Simulation summary

r2SCAN, harmonic gives ThAl$_{4}$C$_{4}$ [I4/m] a lowest optical phonon at Γ (negative if imaginary) by r2SCAN of -21 cm⁻¹, a highest phonon at Γ without the LO shift by r2SCAN of 811 cm⁻¹, a lowest phonon among the waves that double the cell (negative if imaginary) by r2SCAN of -28 cm⁻¹, a most imaginary phonon (negative, or 0 if there is none) by r2SCAN of -28 cm⁻¹ and a top of the phonon spectrum by r2SCAN of 821 cm⁻¹.
r2SCAN+rVV10, harmonic predicts that Cs$_{2}$Cu$_{3}$Au$_{3}$S$_{4}$ [P-3m1] has a lowest optical phonon at Γ (negative if imaginary) by r2SCAN of 36 cm⁻¹, a highest phonon at Γ without the LO shift by r2SCAN of 410 cm⁻¹, a lowest phonon among the waves that double the cell (negative if imaginary) by r2SCAN of 20 cm⁻¹, a most imaginary phonon (negative, or 0 if there is none) by r2SCAN of 0 cm⁻¹, a top of the phonon spectrum by r2SCAN of 414 cm⁻¹ and a mean phonon frequency by r2SCAN of 153 cm⁻¹.